Calculated properties

When the (112̄0) surface plane of rhombohedral MgZnSe₂ in R3m, #160 (12.4 Å film) is calculated with GGA-PBE, the mean nearest-neighbour (NN) spacing is 2.479 Å, the z_max − z_min of the slab's atomic positions is 10.89 Å and the shortest nearest-neighbor distance is 2.403 Å.
We ran DFT-LDA on the (112̄0) surface plane of rhombohedral MgZnO₂ in R3̄m, #166 (4.6 Å film) (remark: doubtful: it includes the strain energy of another functional's geometry) and found that its surface energy per unit area is 2.29 J m-2.
We ran MACE-MPA-0 (machine-learned potential) on the (111) surface of L12 Ni3Mn in Pm-3m (4.0 Å film) and found that its surface energy per unit area is 1.71 J m-2.
We ran GGA-PBE on SiC in I-4m2 (under -1.2% of biaxial strain in the (001) plane) and found that its lattice parameter a is 3.060 Å and its lattice constant c is 4.414 Å.
We ran PET-MAD-S 1.6 (machine-learned potential) on B substituting for C in TaNbCN in R3m (1 in 7) and found that its energy of substitution is 0.00 eV.
When trigonal MgHgZnS₃ in P3m1, #156 is calculated with HSE06@PBE, the computed E_gap is 1.92 eV.
When a 2D slab of WMoSe₄ is calculated with GGA-PBEsol, the lattice parameter a is 3.269 Å, the unit-cell parameter b is 5.663 Å, the mean nearest-neighbour (NN) spacing is 2.518 Å, the thickness between the outermost atoms is 3.338 Å and the average bond length from Se to its 3 closest atoms is 2.519 Å.
We ran r²SCAN on the (112̄0) surface plane of rhombohedral InGaMgO₄ in R3m, #160 (6.7 Å film) and found that its surface energy per unit area is 1.32 J m-2.
When a nitrogen substitutional on carbon (site 1 of 2) in tetragonal Si₅C₃Ge₂ in I4̄m2, #119 (16.7% N) is calculated with GGA-PBEsol, the lattice parameter a is 3.359 Å, the lattice constant c is 24.54 Å, the average of the 4 shortest interatomic distances from the doping site is 1.940 Å and the ΔV_atom/V_atom is 0.442 %.
We ran GGA-PBE on Ga4Al2P3SbAs2 in Cm and found that its average volume per atom is 23.1 A^3/atom.
We ran GGA-PBEsol on monoclinic Al₇Ga₂P₃As₆ in Cm, #8 (remark: doubtful) and found that its effective mass of electrons is 0.32 m_0.
We ran GGA-PBEsol on Mg4ZnO5 in I4/m (remark: without LO-TO splitting) and found that its ω_max(Γ) is 522 cm⁻¹.
We ran PBEsol+U on N substituting for O (next to 1 Hf and 1 Ti) in HfGeTi2O8 in P3 (4.17% N) and found that its M_tot per cell is 1.003 μ_B and its highest spin magnetic moment among all atomic sites is 0.526 μ_B.
When the (100) surface plane of tetragonal BaSrZrTiO₆ in I4̄, #82 (5.7 Å film) is calculated with MACE-MPA-0 (machine-learned potential), the surface energy per unit area is 0.73 J m-2.
When Ir3Co5 in Fmm2 (under -3.6% of biaxial strain in the (100) plane ({11-20} on the underlying hexagonal axes)) is calculated with GGA-PBEsol, the lattice parameter a is 5.365 Å, the unit-cell parameter b is 7.999 Å and the lattice constant c is 8.534 Å.
We ran PET-OMat-S (machine-learned potential) on a neutral missing bismuth atom in α-NaFeO2-type KBiS₂ (28-atom cell, from the pure elements) and found that its E_form is 4.49 eV.